Relaxed structures from a DFT study of the reaction (O)2Ta(NMe2)3* + H2O → (O)2Ta(NMe2)2(OH)* + HNMe2 (co-reactant's ligand exchange; following O-H* + Ta(NMe2)5 → O-Ta(NMe2)4* + HNMe2 and then O-H* + O-Ta(NMe2)4* → (O)2Ta(NMe2)3* + HNMe2; the grafted Ta is bonded to two O of the surface) on amorphous SiO2 with 4.1 OH per nm²

They can include metastable forms, forms that only their symmetry keeps from distorting, and reference structures, such as a clean host or a free molecule. Many lattices were held, and may come from another functional. Learned potentials proposed many of the starting structures, and made any amorphous part.

A slab (6 C, 28 H, 3 N, 60 O, 29 Si and 1 Ta atoms), relaxed in r2SCAN+rVV10 with the first 34 atoms held:
127
Lattice="12.0481 0 0 -0.1842 12.0409 0 0 0 27.5" pbc="T T F"
H 6.495 8.504 6
H 1.397 2.37 6.221
H 5.891 4.253 6.189
H 11.44 11.547 6.236
O 0.269 11.59 6.618
O 0.771 2.226 6.933
O 8.161 3.645 7.092
H 10.634 4.226 7.212
Si 6.606 3.958 7.436
Si 6.571 8.685 7.449
Si 0.771 0.764 7.654
O 7.192 10.182 7.744
H 2.94 4.14 7.884
Si 9.444 3.98 8.027
O 5.941 2.668 8.148
O 7.549 7.546 8.092
O 5.076 8.57 8.086
O 2.237 0.405 8.21
O 6.488 5.182 8.481
O 9.145 0.083 8.704
O 11.695 0.874 8.784
O 9.067 5.368 8.81
O 3.884 10.753 8.875
O 9.703 2.679 8.951
Si 7.654 6.183 8.968
Si 7.948 10.878 9
Si 3.326 0.06 9.346
Si 10.2 1.178 9.301
Si 4.285 9.267 9.312
O 8.806 9.659 9.647
O 2.968 8.441 9.835
O 6.863 11.426 10.101
O 5.329 9.28 10.562
O 2.308 11.819 10.685
Si 3.023 4.301 9.329
O 3.056 5.897 9.459
O 4.472 1.158 9.658
Si 5.362 2.508 9.658
O 4.381 3.735 10.001
O 1.801 3.623 10.151
O 7.326 6.444 10.528
Si 2.859 7.022 10.569
O 6.548 2.601 10.762
O 10.357 1.098 10.9
O 1.4 6.789 11.238
Si 9.175 9.476 11.223
O 11.721 3.286 11.534
O 10.644 10.047 11.494
O 4.123 7.041 11.601
Si 1.284 3.334 11.662
O 9.015 7.963 11.742
Si 7.095 11.504 11.708
O 9.043 3.183 11.754
Si 10.452 2.368 11.915
Si 4.986 8.397 11.925
O 8.005 0.856 12.02
Si 7.62 2.423 11.962
Si 7.689 7.053 11.978
Si 1.997 0.307 12.128
O 8.117 10.326 12.115
O 1.963 1.946 12.209
O 0.308 11.847 12.347
O 6.415 7.929 12.523
O 1.65 4.602 12.641
Si 1.132 6.157 12.711
O 5.85 11.416 12.739
Si 11.401 10.637 12.793
O 4.032 9.281 12.882
O 8.017 5.92 13.066
H 4.531 3.765 13.181
O 11.669 6.225 13.289
O 0.242 9.393 13.315
O 2.748 11.641 13.252
O 10.737 1.831 13.399
O 7.042 2.764 13.427
O 1.927 7.214 13.681
H 5.473 5.11 13.831
H 3.706 5.185 13.886
O 10.333 11.264 13.861
C 4.564 4.514 13.983
Si 3.38 10.312 13.952
Si 1.145 8.51 14.33
H 7.851 10.219 14.277
Si 5.938 11.38 14.399
Si 10.261 0.723 14.475
Si 8.58 5.719 14.584
O 9.375 4.291 14.739
O 8.728 1.094 14.826
Si 7.34 1.962 14.839
H 3.555 2.101 14.802
Si 11.292 6.558 14.871
O 9.704 6.866 14.881
O 2.287 9.519 14.861
O 7.141 10.428 14.895
O 6.184 0.84 14.99
O 4.543 10.786 14.951
N 4.571 3.872 15.296
H 2.515 3.43 15.363
H 8.833 3.747 15.356
O 0.1 7.854 15.383
C 3.486 2.937 15.51
H 11.159 4.56 15.638
O 7.381 5.756 15.642
O 11.187 0.774 15.804
O 11.738 5.318 15.816
O 7.353 3.062 15.993
H 3.433 7.459 16.01
H 3.029 5.73 16.132
Ta 5.975 4.609 16.398
H 11.01 1.454 16.456
H 3.533 2.537 16.524
C 3.543 6.555 16.624
N 4.947 6.252 16.83
H 5.627 8.252 16.757
C 5.63 7.387 17.436
H 3.036 6.754 17.58
H 6.671 7.148 17.662
H 7.436 2.474 18.117
N 5.87 3.887 18.245
H 5.132 7.688 18.369
C 6.72 2.856 18.839
H 4.298 5.149 18.883
H 6.102 2.023 19.199
C 4.98 4.402 19.283
H 7.26 3.262 19.706
H 4.39 3.579 19.707
H 5.556 4.849 20.106

A slab (6 C, 28 H, 3 N, 60 O, 29 Si and 1 Ta atoms), relaxed in r2SCAN+rVV10 with the first 34 atoms held:
127
Lattice="12.0481 0 0 -0.1842 12.0409 0 0 0 27.5" pbc="T T F"
H 6.495 8.504 6
H 1.397 2.37 6.221
H 5.891 4.253 6.189
H 11.44 11.547 6.236
O 0.269 11.59 6.618
O 0.771 2.226 6.933
O 8.161 3.645 7.092
H 10.634 4.226 7.212
Si 6.606 3.958 7.436
Si 6.571 8.685 7.449
Si 0.771 0.764 7.654
O 7.192 10.182 7.744
H 2.94 4.14 7.884
Si 9.444 3.98 8.027
O 5.941 2.668 8.148
O 7.549 7.546 8.092
O 5.076 8.57 8.086
O 2.237 0.405 8.21
O 6.488 5.182 8.481
O 9.145 0.083 8.704
O 11.695 0.874 8.784
O 9.067 5.368 8.81
O 3.884 10.753 8.875
O 9.703 2.679 8.951
Si 7.654 6.183 8.968
Si 7.948 10.878 9
Si 3.326 0.06 9.346
Si 10.2 1.178 9.301
Si 4.285 9.267 9.312
O 8.806 9.659 9.647
O 2.968 8.441 9.835
O 6.863 11.426 10.101
O 5.329 9.28 10.562
O 2.308 11.819 10.685
Si 3.031 4.302 9.329
O 3.059 5.897 9.46
O 4.476 1.159 9.66
Si 5.369 2.507 9.662
O 4.391 3.737 10.002
O 1.811 3.618 10.148
O 7.321 6.451 10.526
Si 2.857 7.022 10.572
O 6.564 2.609 10.767
O 10.335 1.063 10.899
O 1.396 6.785 11.236
Si 9.178 9.479 11.225
O 11.728 3.245 11.504
O 10.644 10.047 11.511
O 4.124 7.043 11.599
Si 1.292 3.325 11.656
O 9.009 7.966 11.74
Si 7.086 11.496 11.709
O 9.068 3.163 11.811
Si 10.479 2.317 11.908
Si 4.974 8.406 11.927
O 7.982 0.853 12.045
Si 7.61 2.419 11.988
Si 7.671 7.072 11.975
Si 1.994 0.299 12.131
O 8.122 10.333 12.113
O 1.968 1.939 12.204
O 0.299 11.849 12.345
O 6.408 7.956 12.521
O 1.624 4.597 12.635
Si 1.118 6.156 12.71
O 5.832 11.386 12.72
Si 11.392 10.646 12.815
O 4.008 9.278 12.88
H 4.479 3.946 13.049
O 7.974 5.945 13.07
O 11.65 6.222 13.281
O 2.73 11.627 13.259
O 10.753 1.828 13.407
O 0.226 9.406 13.354
O 7.073 2.812 13.453
H 9.375 3.909 13.586
O 1.91 7.213 13.678
H 5.484 5.204 13.771
H 3.726 5.362 13.84
C 4.548 4.643 13.895
O 10.326 11.288 13.876
Si 3.369 10.303 13.965
H 7.85 10.218 14.259
Si 1.131 8.499 14.351
Si 5.936 11.381 14.382
Si 10.257 0.743 14.51
O 9.423 4.286 14.476
H 3.488 2.213 14.551
Si 8.576 5.689 14.568
O 6.192 0.847 14.934
O 8.736 1.146 14.859
Si 7.338 2 14.88
Si 11.278 6.523 14.874
O 9.691 6.832 14.929
O 2.284 9.501 14.877
O 7.149 10.442 14.88
O 4.544 10.786 14.945
H 2.469 3.504 15.229
N 4.532 3.931 15.166
C 3.44 2.994 15.321
O 0.086 7.821 15.39
H 11.232 4.479 15.597
O 7.438 5.656 15.67
O 11.193 0.811 15.828
O 11.746 5.274 15.796
O 7.19 3.013 16.083
H 3.254 7.249 16.103
H 5.31 8.409 16.171
H 3.489 2.513 16.3
Ta 5.923 4.584 16.351
H 10.921 1.399 16.536
H 3.125 5.558 16.638
N 5.081 6.376 16.686
H 6.786 7.607 16.745
C 3.635 6.507 16.817
C 5.708 7.671 16.883
H 5.83 1.897 17.677
H 3.357 6.856 17.823
H 5.504 8.06 17.892
N 5.511 3.933 18.173
C 5.644 2.525 18.547
H 4.717 2.188 19.03
H 5.105 5.781 19.088
H 6.465 2.38 19.262
C 5.178 4.726 19.346
H 4.222 4.396 19.775
H 5.944 4.608 20.125

A slab (4 C, 23 H, 2 N, 61 O, 29 Si and 1 Ta atoms), relaxed in r2SCAN+rVV10 with the first 34 atoms held:
120
Lattice="12.0481 0 0 -0.1842 12.0409 0 0 0 27.5" pbc="T T F"
H 6.495 8.504 6
H 1.397 2.37 6.221
H 5.891 4.253 6.189
H 11.44 11.547 6.236
O 0.269 11.59 6.618
O 0.771 2.226 6.933
O 8.161 3.645 7.092
H 10.634 4.226 7.212
Si 6.606 3.958 7.436
Si 6.571 8.685 7.449
Si 0.771 0.764 7.654
O 7.192 10.182 7.744
H 2.94 4.14 7.884
Si 9.444 3.98 8.027
O 5.941 2.668 8.148
O 7.549 7.546 8.092
O 5.076 8.57 8.086
O 2.237 0.405 8.21
O 6.488 5.182 8.481
O 9.145 0.083 8.704
O 11.695 0.874 8.784
O 9.067 5.368 8.81
O 3.884 10.753 8.875
O 9.703 2.679 8.951
Si 7.654 6.183 8.968
Si 7.948 10.878 9
Si 3.326 0.06 9.346
Si 10.2 1.178 9.301
Si 4.285 9.267 9.312
O 8.806 9.659 9.647
O 2.968 8.441 9.835
O 6.863 11.426 10.101
O 5.329 9.28 10.562
O 2.308 11.819 10.685
Si 3.029 4.301 9.329
O 3.052 5.896 9.463
O 4.476 1.159 9.66
Si 5.369 2.508 9.664
O 4.39 3.738 10.001
O 1.81 3.614 10.148
O 7.316 6.454 10.523
Si 2.856 7.023 10.574
O 6.559 2.611 10.776
O 10.331 1.059 10.899
O 1.397 6.789 11.242
Si 9.18 9.48 11.224
O 11.726 3.239 11.505
O 10.648 10.042 11.51
O 4.125 7.043 11.598
Si 1.29 3.321 11.656
O 9.009 7.967 11.738
Si 7.084 11.494 11.709
O 9.067 3.158 11.819
Si 10.478 2.31 11.912
Si 4.973 8.407 11.928
Si 7.606 2.419 11.999
Si 7.671 7.075 11.969
Si 1.993 0.296 12.131
O 7.974 0.853 12.052
O 8.126 10.335 12.112
O 1.967 1.936 12.206
O 0.298 11.847 12.34
O 6.407 7.954 12.522
O 1.623 4.594 12.634
Si 1.118 6.154 12.714
O 5.83 11.377 12.719
Si 11.396 10.641 12.813
O 4.006 9.276 12.88
H 4.531 4.159 13.015
O 7.982 5.939 13.054
O 11.65 6.218 13.285
O 2.726 11.623 13.26
O 10.755 1.818 13.409
O 0.235 9.404 13.351
O 7.08 2.816 13.468
H 9.374 3.878 13.583
O 1.909 7.207 13.688
H 5.393 5.468 13.83
C 4.534 4.793 13.912
H 3.633 5.41 13.924
O 10.329 11.281 13.875
Si 3.368 10.3 13.967
H 7.868 10.238 14.274
H 3.763 2.22 14.355
Si 1.132 8.498 14.355
Si 5.937 11.375 14.382
Si 10.258 0.735 14.513
O 9.435 4.274 14.464
Si 8.593 5.675 14.541
O 6.196 0.842 14.926
O 8.737 1.134 14.86
Si 7.341 1.993 14.892
Si 11.282 6.52 14.879
O 9.691 6.819 14.929
O 2.287 9.496 14.882
O 7.146 10.432 14.881
O 4.542 10.786 14.944
N 4.622 3.98 15.117
C 3.649 2.91 15.201
H 2.626 3.313 15.18
O 0.08 7.826 15.39
H 11.266 4.47 15.614
O 7.44 5.631 15.637
O 11.187 0.812 15.834
O 11.757 5.28 15.807
H 3.785 2.342 16.123
O 7.203 2.987 16.116
H 5.073 8.372 16.096
Ta 5.965 4.598 16.37
H 6.696 7.734 16.433
H 3.132 7.004 16.477
H 10.852 1.302 16.588
N 5.13 6.371 16.745
C 5.658 7.721 16.762
H 3.305 5.347 17.093
C 3.726 6.355 17.138
H 5.604 8.159 17.769
O 5.615 3.895 18.112
H 3.603 6.717 18.168
H 6.046 3.062 18.336

A slab (4 C, 23 H, 2 N, 61 O, 29 Si and 1 Ta atoms), relaxed in r2SCAN+rVV10 with the first 34 atoms held:
120
Lattice="12.0481 0 0 -0.1842 12.0409 0 0 0 27.5" pbc="T T F"
H 6.495 8.504 6
H 1.397 2.37 6.221
H 5.891 4.253 6.189
H 11.44 11.547 6.236
O 0.269 11.59 6.618
O 0.771 2.226 6.933
O 8.161 3.645 7.092
H 10.634 4.226 7.212
Si 6.606 3.958 7.436
Si 6.571 8.685 7.449
Si 0.771 0.764 7.654
O 7.192 10.182 7.744
H 2.94 4.14 7.884
Si 9.444 3.98 8.027
O 5.941 2.668 8.148
O 7.549 7.546 8.092
O 5.076 8.57 8.086
O 2.237 0.405 8.21
O 6.488 5.182 8.481
O 9.145 0.083 8.704
O 11.695 0.874 8.784
O 9.067 5.368 8.81
O 3.884 10.753 8.875
O 9.703 2.679 8.951
Si 7.654 6.183 8.968
Si 7.948 10.878 9
Si 3.326 0.06 9.346
Si 10.2 1.178 9.301
Si 4.285 9.267 9.312
O 8.806 9.659 9.647
O 2.968 8.441 9.835
O 6.863 11.426 10.101
O 5.329 9.28 10.562
O 2.308 11.819 10.685
Si 3.032 4.3 9.329
O 3.056 5.895 9.458
O 4.477 1.158 9.66
Si 5.37 2.507 9.663
O 4.393 3.738 10
O 1.815 3.609 10.148
O 7.312 6.46 10.519
Si 2.859 7.021 10.57
O 6.566 2.604 10.767
O 10.332 1.066 10.9
O 1.398 6.782 11.236
Si 9.18 9.479 11.223
O 11.735 3.245 11.515
O 10.646 10.047 11.515
O 4.126 7.04 11.596
Si 1.302 3.321 11.66
O 9.008 7.966 11.738
Si 7.084 11.493 11.708
O 9.064 3.158 11.827
Si 10.482 2.319 11.912
Si 4.973 8.403 11.926
Si 7.601 2.419 11.998
Si 7.667 7.075 11.965
Si 1.998 0.295 12.135
O 7.969 0.852 12.063
O 8.126 10.334 12.112
O 1.973 1.934 12.212
O 0.3 11.849 12.348
O 6.41 7.959 12.522
O 1.652 4.595 12.632
Si 1.131 6.15 12.711
O 5.828 11.363 12.715
Si 11.387 10.651 12.82
O 4.004 9.269 12.881
O 7.978 5.928 13.037
O 11.661 6.195 13.284
O 2.73 11.616 13.263
O 10.755 1.831 13.413
O 0.214 9.413 13.373
O 7.056 2.819 13.461
H 9.363 3.858 13.601
O 1.906 7.221 13.674
O 10.313 11.299 13.874
Si 3.368 10.292 13.969
H 3.659 5.055 14.151
H 7.847 10.191 14.231
Si 1.125 8.498 14.356
Si 5.942 11.357 14.375
Si 10.251 0.751 14.516
O 9.403 4.259 14.481
Si 8.575 5.671 14.526
H 3.908 2.588 14.741
O 6.209 0.822 14.921
O 8.74 1.184 14.88
Si 7.321 2.003 14.882
Si 11.274 6.509 14.869
O 9.683 6.812 14.903
O 2.284 9.492 14.885
O 7.163 10.425 14.868
O 4.55 10.768 14.946
C 3.647 5.237 15.233
H 4.017 6.248 15.411
O 0.078 7.808 15.388
H 11.222 4.465 15.6
H 2.605 5.174 15.577
O 7.421 5.643 15.621
O 11.185 0.804 15.836
C 3.925 2.909 15.793
O 11.721 5.266 15.809
N 4.472 4.254 15.918
O 7.115 2.991 16.105
H 2.894 2.889 16.17
H 6.878 7.809 16.348
H 4.516 2.185 16.354
H 10.903 1.365 16.561
H 5.223 8.39 16.632
Ta 6.186 4.669 16.759
C 6.06 7.821 17.065
N 5.646 6.472 17.394
H 3.696 7.031 17.979
H 6.387 8.361 17.964
C 4.562 6.48 18.373
O 6.295 3.906 18.518
H 6.638 3.013 18.621
H 4.238 5.467 18.622
H 4.884 6.966 19.303

A slab (4 C, 23 H, 2 N, 61 O, 29 Si and 1 Ta atoms), relaxed in r2SCAN+rVV10 with the first 34 atoms held:
120
Lattice="12.0481 0 0 -0.1842 12.0409 0 0 0 27.5" pbc="T T F"
H 6.495 8.504 6
H 1.397 2.37 6.221
H 5.891 4.253 6.189
H 11.44 11.547 6.236
O 0.269 11.59 6.618
O 0.771 2.226 6.933
O 8.161 3.645 7.092
H 10.634 4.226 7.212
Si 6.606 3.958 7.436
Si 6.571 8.685 7.449
Si 0.771 0.764 7.654
O 7.192 10.182 7.744
H 2.94 4.14 7.884
Si 9.444 3.98 8.027
O 5.941 2.668 8.148
O 7.549 7.546 8.092
O 5.076 8.57 8.086
O 2.237 0.405 8.21
O 6.488 5.182 8.481
O 9.145 0.083 8.704
O 11.695 0.874 8.784
O 9.067 5.368 8.81
O 3.884 10.753 8.875
O 9.703 2.679 8.951
Si 7.654 6.183 8.968
Si 7.948 10.878 9
Si 3.326 0.06 9.346
Si 10.2 1.178 9.301
Si 4.285 9.267 9.312
O 8.806 9.659 9.647
O 2.968 8.441 9.835
O 6.863 11.426 10.101
O 5.329 9.28 10.562
O 2.308 11.819 10.685
Si 3.026 4.298 9.331
O 3.037 5.893 9.465
O 4.475 1.161 9.66
Si 5.369 2.51 9.665
O 4.391 3.742 9.999
O 1.813 3.603 10.153
O 7.31 6.462 10.517
Si 2.854 7.023 10.575
O 6.557 2.613 10.781
O 10.33 1.057 10.899
Si 9.183 9.482 11.222
O 1.399 6.794 11.255
O 11.73 3.231 11.515
O 10.653 10.043 11.506
O 4.13 7.039 11.589
Si 1.295 3.314 11.663
O 9.014 7.968 11.733
Si 7.083 11.49 11.71
O 9.066 3.153 11.824
Si 10.477 2.306 11.915
Si 4.977 8.402 11.926
Si 7.604 2.415 12.004
Si 7.675 7.077 11.961
Si 2 0.291 12.136
O 7.97 0.849 12.053
O 8.13 10.335 12.112
O 1.975 1.932 12.218
O 0.304 11.843 12.347
O 6.411 7.95 12.522
O 1.626 4.59 12.638
Si 1.116 6.147 12.722
O 5.831 11.364 12.722
Si 11.404 10.632 12.812
O 4.004 9.26 12.884
O 7.998 5.924 13.022
H 4.453 3.965 13.115
O 11.644 6.213 13.284
O 0.24 9.39 13.342
O 2.732 11.61 13.261
O 10.748 1.81 13.412
O 7.086 2.806 13.479
H 9.361 3.847 13.605
H 5.585 5.223 13.635
H 3.84 5.516 13.739
O 1.907 7.189 13.708
C 4.622 4.76 13.856
O 10.337 11.267 13.879
Si 3.367 10.285 13.972
H 7.872 10.235 14.289
Si 1.126 8.487 14.359
Si 5.933 11.363 14.385
Si 10.261 0.72 14.514
O 9.426 4.266 14.475
Si 8.572 5.662 14.523
H 3.232 2.657 14.824
O 6.188 0.833 14.926
O 8.736 1.107 14.86
Si 7.345 1.973 14.898
Si 11.262 6.515 14.876
O 9.667 6.802 14.931
O 2.281 9.487 14.885
O 7.14 10.42 14.888
O 4.544 10.765 14.949
N 4.601 4.211 15.203
H 2.504 4.168 15.426
O 0.058 7.823 15.385
C 3.37 3.499 15.516
H 4.674 6.94 15.525
H 11.238 4.47 15.608
O 7.356 5.622 15.554
O 11.193 0.796 15.833
O 11.736 5.274 15.804
O 7.233 2.96 16.129
H 3.4 3.107 16.535
Ta 6.012 4.564 16.482
H 5.548 8.104 16.532
H 10.9 1.35 16.559
C 4.829 7.272 16.557
H 3.871 7.657 16.931
N 5.312 6.184 17.399
O 5.754 3.658 18.154
H 6.275 2.857 18.279
C 5.463 6.606 18.775
H 6.218 7.401 18.868
H 4.515 7.008 19.16
H 5.759 5.761 19.397

A slab (4 C, 23 H, 2 N, 61 O, 29 Si and 1 Ta atoms), relaxed in r2SCAN+rVV10 with the first 34 atoms held:
120
Lattice="12.0481 0 0 -0.1842 12.0409 0 0 0 27.5" pbc="T T F"
H 6.495 8.504 6
H 1.397 2.37 6.221
H 5.891 4.253 6.189
H 11.44 11.547 6.236
O 0.269 11.59 6.618
O 0.771 2.226 6.933
O 8.161 3.645 7.092
H 10.634 4.226 7.212
Si 6.606 3.958 7.436
Si 6.571 8.685 7.449
Si 0.771 0.764 7.654
O 7.192 10.182 7.744
H 2.94 4.14 7.884
Si 9.444 3.98 8.027
O 5.941 2.668 8.148
O 7.549 7.546 8.092
O 5.076 8.57 8.086
O 2.237 0.405 8.21
O 6.488 5.182 8.481
O 9.145 0.083 8.704
O 11.695 0.874 8.784
O 9.067 5.368 8.81
O 3.884 10.753 8.875
O 9.703 2.679 8.951
Si 7.654 6.183 8.968
Si 7.948 10.878 9
Si 3.326 0.06 9.346
Si 10.2 1.178 9.301
Si 4.285 9.267 9.312
O 8.806 9.659 9.647
O 2.968 8.441 9.835
O 6.863 11.426 10.101
O 5.329 9.28 10.562
O 2.308 11.819 10.685
Si 3.019 4.3 9.33
O 3.045 5.896 9.463
O 4.472 1.159 9.658
Si 5.361 2.51 9.659
O 4.379 3.736 10.001
O 1.798 3.618 10.151
O 7.323 6.447 10.526
Si 2.855 7.023 10.572
O 6.545 2.608 10.766
O 10.353 1.096 10.9
O 1.397 6.794 11.247
Si 9.178 9.479 11.223
O 11.718 3.281 11.537
O 10.649 10.044 11.494
O 4.123 7.039 11.599
Si 1.281 3.33 11.662
O 9.014 7.966 11.741
Si 7.094 11.503 11.709
O 9.041 3.181 11.76
Si 10.449 2.362 11.918
Si 4.984 8.397 11.924
O 7.993 0.859 12.024
Si 7.614 2.427 11.968
Si 7.688 7.057 11.973
Si 1.998 0.304 12.129
O 8.124 10.333 12.114
O 1.964 1.944 12.21
O 0.309 11.844 12.346
O 6.413 7.927 12.523
O 1.648 4.6 12.641
Si 1.128 6.154 12.717
O 5.848 11.402 12.737
Si 11.405 10.634 12.794
O 4.024 9.277 12.879
H 4.585 3.963 13.103
O 8.022 5.916 13.053
O 11.663 6.218 13.294
O 0.247 9.389 13.315
O 2.746 11.637 13.254
O 10.737 1.824 13.402
O 7.039 2.773 13.434
O 1.923 7.203 13.694
H 5.456 5.316 13.835
C 4.579 4.666 13.945
H 3.69 5.297 13.887
O 10.341 11.262 13.865
Si 3.377 10.306 13.955
Si 1.142 8.505 14.337
H 7.88 10.257 14.309
Si 5.936 11.372 14.398
Si 10.255 0.721 14.48
H 3.67 2.178 14.605
Si 8.577 5.713 14.57
O 9.356 4.284 14.748
O 8.716 1.076 14.814
Si 7.335 1.956 14.841
Si 11.286 6.553 14.877
O 9.695 6.857 14.884
O 2.287 9.512 14.866
O 7.138 10.424 14.9
O 6.172 0.838 14.976
O 4.543 10.776 14.951
N 4.615 3.949 15.218
H 2.586 3.411 15.291
C 3.578 2.949 15.379
H 8.816 3.741 15.369
O 0.089 7.854 15.384
O 7.351 5.766 15.606
H 11.183 4.545 15.657
O 11.162 0.799 15.82
O 11.737 5.321 15.828
O 7.353 3.03 16.017
H 3.031 5.841 16.165
H 3.472 7.555 16.348
H 3.662 2.469 16.356
Ta 5.982 4.633 16.386
H 10.842 1.327 16.553
C 3.546 6.559 16.806
N 4.933 6.185 16.993
H 5.662 8.135 17.34
H 3.017 6.599 17.768
C 5.645 7.148 17.822
H 6.683 6.841 17.982
H 6.671 3.157 18.22
O 6.068 3.909 18.156
H 5.168 7.245 18.806

A slab (4 C, 23 H, 2 N, 61 O, 29 Si and 1 Ta atoms), relaxed in r2SCAN+rVV10 with the first 34 atoms held:
120
Lattice="12.0481 0 0 -0.1842 12.0409 0 0 0 27.5" pbc="T T F"
H 6.495 8.504 6
H 1.397 2.37 6.221
H 5.891 4.253 6.189
H 11.44 11.547 6.236
O 0.269 11.59 6.618
O 0.771 2.226 6.933
O 8.161 3.645 7.092
H 10.634 4.226 7.212
Si 6.606 3.958 7.436
Si 6.571 8.685 7.449
Si 0.771 0.764 7.654
O 7.192 10.182 7.744
H 2.94 4.14 7.884
Si 9.444 3.98 8.027
O 5.941 2.668 8.148
O 7.549 7.546 8.092
O 5.076 8.57 8.086
O 2.237 0.405 8.21
O 6.488 5.182 8.481
O 9.145 0.083 8.704
O 11.695 0.874 8.784
O 9.067 5.368 8.81
O 3.884 10.753 8.875
O 9.703 2.679 8.951
Si 7.654 6.183 8.968
Si 7.948 10.878 9
Si 3.326 0.06 9.346
Si 10.2 1.178 9.301
Si 4.285 9.267 9.312
O 8.806 9.659 9.647
O 2.968 8.441 9.835
O 6.863 11.426 10.101
O 5.329 9.28 10.562
O 2.308 11.819 10.685
Si 3.02 4.301 9.33
O 3.046 5.896 9.463
O 4.472 1.159 9.657
Si 5.361 2.509 9.658
O 4.38 3.737 10
O 1.799 3.62 10.152
O 7.324 6.447 10.526
Si 2.855 7.023 10.572
O 6.546 2.606 10.764
O 10.352 1.095 10.9
O 1.397 6.793 11.246
Si 9.177 9.479 11.223
O 11.719 3.28 11.534
O 10.648 10.046 11.494
O 4.124 7.04 11.599
Si 1.282 3.331 11.663
O 9.015 7.966 11.741
Si 7.093 11.503 11.709
O 9.042 3.182 11.758
Si 10.45 2.363 11.917
Si 4.984 8.398 11.925
O 7.994 0.859 12.025
Si 7.615 2.427 11.966
Si 7.688 7.057 11.973
Si 1.998 0.305 12.129
O 8.122 10.332 12.114
O 1.965 1.945 12.209
O 0.308 11.848 12.346
O 6.414 7.928 12.523
O 1.644 4.601 12.642
Si 1.125 6.155 12.717
O 5.846 11.404 12.736
Si 11.403 10.638 12.794
O 4.024 9.277 12.88
H 4.599 3.933 13.064
O 8.021 5.917 13.054
O 11.66 6.22 13.296
O 0.244 9.394 13.318
O 2.745 11.636 13.253
O 10.735 1.827 13.402
O 7.039 2.776 13.431
O 1.919 7.206 13.693
H 3.713 5.281 13.835
H 5.481 5.279 13.79
C 4.596 4.642 13.902
O 10.335 11.266 13.86
Si 3.377 10.306 13.955
Si 1.14 8.507 14.337
H 7.869 10.247 14.292
Si 5.935 11.376 14.397
Si 10.252 0.724 14.48
H 3.698 2.148 14.565
Si 8.57 5.72 14.575
O 8.715 1.088 14.818
Si 7.331 1.961 14.839
O 9.344 4.291 14.763
Si 11.282 6.556 14.878
O 9.691 6.861 14.888
O 2.286 9.512 14.866
O 7.144 10.436 14.898
O 6.17 0.841 14.974
O 4.543 10.779 14.95
H 2.594 3.373 15.232
N 4.621 3.931 15.18
C 3.59 2.922 15.334
H 8.801 3.746 15.38
O 0.086 7.857 15.384
O 7.336 5.783 15.603
H 11.173 4.551 15.663
O 11.161 0.791 15.818
O 11.731 5.325 15.83
O 7.341 3.038 16.014
H 2.996 5.773 16.089
H 3.668 2.448 16.314
Ta 5.966 4.638 16.362
H 3.358 7.494 16.362
H 10.853 1.331 16.548
C 3.468 6.48 16.772
N 4.869 6.161 16.964
H 5.451 8.135 17.423
H 2.924 6.45 17.726
C 5.52 7.123 17.842
H 6.582 6.889 17.969
O 6.059 3.939 18.143
H 6.673 3.197 18.215
H 5.053 7.123 18.836
